Simulation summary

We ran r²SCAN on Ir2Zn2Ga in P4/mbm and found that its plasma frequency is 4.70 eV, its rms Fermi velocity is 6.71 ×10⁵ m/s, its resistivity times mean free path is 17.7 ×10⁻¹⁶ Ω m², its lowest plasma frequency is 2.63 eV, its highest plasma frequency is 7.23 eV and its resistivity times mean free path along best axis is 7.66 ×10⁻¹⁶ Ω m².
We ran r²SCAN on Hf4GaC2P in #187 and found that its interband ε2 (0.5 eV) is 13, its interband ε2 (0.75 eV) is 17, its interband ε2 (1 eV) is 15, its interband ε2 (1.25 eV) is 18, its interband ε2 (1.5 eV) is 22 and its interband ε2 (2 eV) is 13.
When In2Te3 in Cc is calculated with r2SCAN+rVV10, the distance to the next valence band is 0.25 eV.
When Cs2CuCl2F4 in #139 is calculated with r²SCAN, the computed band gap is 1.06 eV.
When Sr2ZrVO6 in #14 is calculated with r2SCAN+U, the shear modulus is 80.3 GPa, the Young's modulus is 208 GPa, the Poisson ratio is 0.30, the density is 5.41 g/cm³, the hydrostatic bulk modulus is 171 GPa and the universal anisotropy index is 0.07.
When Tl3Bi2TiTe6 in #12 is calculated with HSE06, the computed least direct gap is 1.12 eV.
We ran r²SCAN on Ir-193 Moessbauer spectrometry of La3Rh2Ir7 in #166 and found that its mean isomer shift against Ir metal is 1.17 mm/s.
When YBeF5 in C2/c is calculated with r²SCAN, the field gradient Vzz (Y) is -3.94 ×10²¹ V/m², the field gradient's asymmetry (Y) is 0.87, the field gradient Vzz (Be) is -0.072 ×10²¹ V/m², the field gradient's asymmetry (Be) is 0.51, the quadrupole coupling size (Be) is 0.093 MHz and the highest NQR line (Be) is 0.048 MHz.
We ran r2SCAN+rVV10 on CsKGa2I8 in #148 and found that its electrons per atom (filled shells, Ga 4p) is 1.8, its electrons per atom (filled shells, I 5p) is 5.3 and its band centre from the valence band top (filled shells, I 5p) is -1.17 eV.
We ran r²SCAN on RhAu5Zn6 in #71 and found that its absorption of a small sphere in water (400 to 700 nm) is 21 μm²/μm³ and its absorption of a small sphere in water (700 to 1350 nm) is 2.2 μm²/μm³.
When Ba2CrF6 in #64 is calculated with HSE06, the computed band gap is 4.10 eV.
When Ca2NiPd2 in #71 is calculated with r²SCAN (remark: metallic, and in good metals electrons carry most of the heat), the bulk over shear modulus is 2.51, the longitudinal sound speed is 4.54 km/s, the transverse sound speed is 2.32 km/s, the mean sound speed is 2.59 km/s, the Debye temperature is 284 K and the minimum lattice thermal conductivity is 0.69 W/(m K).